compound & space group & case & experiment & method & result \\
\hline
tetragonal GaAs & No. 136 & Ge$_{As}$ center, substituted fraction x = 1/16 & undoped GaAs (F-43m): band gap = 1.4 eV (300 K) & vdW-DF-C09 & theoretical width of the largest electronic gap close to E$_{F}$ 0.382 eV; theoretical highest occupied to lowest unoccupied eigenvalue gap 0.000 eV \\
trigonal LaMnSbO$_{6}$ (11$\bar{2}$0) & No. 149 & t$_{film}$ = 7.7 Å & - & HSE06 & largest single-site spin moment (m$_{max}$) 2.739 μB \\